First-principles data

At the MACE-MPA-0 (machine-learned potential) level, Ti6C3S2 (C2/m) shows a volume of 13.1 Å³ per atom.